First-principles data

1. Mg<sub>2</sub>AgF<sub>6</sub> in P4<sub>2</sub>/mnm, #136: r2SCAN formation energy -2.9 eV per atom
2. ZnHfN in Pc: r2SCAN formation energy -1.2 eV per atom
3. Ni<sub>2</sub>La<sub>5</sub>As in P4/mmm, #123: r2SCAN formation energy -0.5 eV per atom
4. Rh<sub>2</sub>Si<sub>3</sub>Bi in P2/m, #10: r2SCAN formation energy -0.5 eV per atom
5. ScAlSiO5 in P21/c: r2SCAN formation energy -3.3 eV per atom
6. TiPb<sub>3</sub>O<sub>4</sub> in Pnma, #62: r2SCAN+U+rVV10 formation energy -1.9 eV per atom
7. Ni3AlO6 in P-3m1: r2SCAN formation energy -1.6 eV per atom
8. V3Cu2 in Fmmm: r2SCAN formation energy 0.0 eV per atom